First-principles data

| compound | space group | case | method | result |
|---|---|---|---|---|
| Ge₂SSeTe₂ | C2 | - | DFT (r2SCAN) | electron effective mass 0.24 m0 |
| orthorhombic BaMg<sub>2</sub>O<sub>3</sub> | Immm, no. 71 | biaxially strained by +1.6% in the (100) plane | hybrid DFT (HSE06) | calculated bandgap 4.70 eV |